| Crystal | Space group | Method | Atomic volume [Å³/atom] |
|---|---|---|---|
| CuI<sub>2</sub> (copper(II) iodide) | No. 123 | PBE+D3(BJ) | 37.4 |